Calculated properties

- aqueous species FeCl3(OH)(H2O)⁻, trigonal bipyramidal, sextet: B3LYP-D4/C-PCM with 12 explicit outer waters mean bond length from Fe to Cl 2.338 Å, mean bond length from Fe to hydroxide 1.875 Å, mean bond length from Fe to water 2.148 Å, number of hydrogen bonds donated to the outer waters 3, number of hydrogen bonds accepted from the outer waters 5